Simulation summary

With r²SCAN+rVV10, we obtain for Heusler AlNi₂Ta an energy required to separate the solid into free neutral atoms of 5.95 eV per atom.
Calculations on scheelite-type BaMoO₄ (using the r²SCAN-relaxed structure) with AFQMC yield an energy required to separate the solid into free neutral atoms of 5.91 eV per atom.
Calculations on Pt2B [P63/mmc] with r²SCAN+rVV10 yield an energy required to separate the solid into free neutral atoms of 6.37 eV per atom.
Calculations on O₃PbSi [P2/c, #13] with r²SCAN+rVV10 yield an energy required to separate the solid into free neutral atoms of 5.70 eV per atom.
With r2SCAN meta-GGA, we obtain for chalcopyrite CuAlSe2 [I-42d] an energy required to separate the solid into free neutral atoms of 3.90 eV per atom.
Calculations on In2Te3 [Imm2] with r2SCAN meta-GGA yield an energy required to separate the solid into free neutral atoms of 2.76 eV per atom. As measured, In2Te3 (F-43m) has a cohesive energy of 2.72 eV per atom (heats of formation).
Calculations on Fe2Mo3O8 [P63mc] with r2SCAN meta-GGA yield an energy required to separate the solid into free neutral atoms of 5.66 eV per atom.
With r2SCAN meta-GGA, we obtain for hcp Os an energy required to separate the solid into free neutral atoms of 8.12 eV per atom. In the lab, it shows a cohesive energy of 788.3 kJ/mol (enthalpy of atomisation).
With r2SCAN meta-GGA, we obtain for RhSn2 [I4/mcm] an energy required to separate the solid into free neutral atoms of 4.31 eV per atom.
With AFQMC, we obtain for Ruddlesden-Popper O₄Sr₂Ti [I4/mmm, #139] (using the r²SCAN-relaxed structure) an energy required to separate the solid into free neutral atoms of 5.99 eV per atom.
Calculations on Cs₂P₂Se₆Sn [P2₁/c, #14] with r²SCAN+rVV10 yield an energy required to separate the solid into free neutral atoms of 3.29 eV per atom.
With r2SCAN meta-GGA, we obtain for CsCl-type PtSc an energy required to separate the solid into free neutral atoms of 6.15 eV per atom.
With r²SCAN+rVV10, we obtain for perovskite YTiO3 [Pnma] an energy required to separate the solid into free neutral atoms of 7.16 eV per atom.
With r2SCAN meta-GGA, we obtain for orthorhombic PdS2 [Pbca] an energy required to separate the solid into free neutral atoms of 3.66 eV per atom.
Calculations on zabuyelite (Li2CO3) [C2/c] with r2SCAN meta-GGA yield an energy required to separate the solid into free neutral atoms of 5.22 eV per atom.
With r2SCAN meta-GGA, we obtain for Ga₂S₅Sn₂ [Pna2₁, #33] an energy required to separate the solid into free neutral atoms of 3.68 eV per atom.
With r²SCAN+rVV10, we obtain for fcc H₂Y an energy required to separate the solid into free neutral atoms of 3.83 eV per atom.
With r²SCAN+rVV10, we obtain for Pb3Bi2S6 [Cmcm] an energy required to separate the solid into free neutral atoms of 3.55 eV per atom.
With r2SCAN meta-GGA, we obtain for hexagonal B₂Hf an energy required to separate the solid into free neutral atoms of 7.32 eV per atom. When it is measured, the cohesive energy is 494 kcal/mol (derived from formation enthalpy at 298 K).
With r2SCAN meta-GGA, we obtain for I₂Mo [Cmce, #64] an energy required to separate the solid into free neutral atoms of 3.19 eV per atom.
With r2SCAN meta-GGA, we obtain for monoclinic CrS an energy required to separate the solid into free neutral atoms of 4.10 eV per atom. In experiments on CrS (phase not stated), the cohesive energy is 824 kJ/mol (heats of formation).
With r²SCAN+rVV10, we obtain for layered LiVO2 [R-3m] an energy required to separate the solid into free neutral atoms of 5.66 eV per atom.
With r2SCAN meta-GGA, we obtain for ScNi [Pm-3m] an energy required to separate the solid into free neutral atoms of 4.79 eV per atom.
Calculations on AsSb [R3m, #160] with r2SCAN meta-GGA yield an energy required to separate the solid into free neutral atoms of 2.70 eV per atom.
Calculations on Heusler GeLiPd₂ [Fm3̄m, #225] with r2SCAN meta-GGA yield an energy required to separate the solid into free neutral atoms of 3.99 eV per atom.
With r2SCAN meta-GGA, we obtain for cubic CNb an energy required to separate the solid into free neutral atoms of 7.65 eV per atom. When CNb (Fm-3m) is measured, the cohesive energy is 384 kcal/mol.
With r²SCAN+rVV10, we obtain for szomolnokite (FeSO4·H2O) [C2/c] an energy required to separate the solid into free neutral atoms of 4.38 eV per atom.
With r2SCAN meta-GGA, we obtain for F₂S₃SnSr₂ [Pnma, #62] an energy required to separate the solid into free neutral atoms of 4.61 eV per atom.
With r2SCAN meta-GGA, we obtain for hexagonal Fe₂P an energy required to separate the solid into free neutral atoms of 4.54 eV per atom.
Calculations on O₄SeSr [P2₁/c, #14] with r²SCAN+rVV10 yield an energy required to separate the solid into free neutral atoms of 4.59 eV per atom.
With r²SCAN+rVV10, we obtain for KAg2SbS4 [I-42m] an energy required to separate the solid into free neutral atoms of 3.27 eV per atom.
With RPA, we obtain for α-Li₂O (using the r²SCAN-relaxed structure) an energy required to separate the solid into free neutral atoms of 3.82 eV per atom. In experiments on Li2O (Fm-3m), the cohesive energy is 1168 kJ/mol (atomization energy of the solid, per formula unit).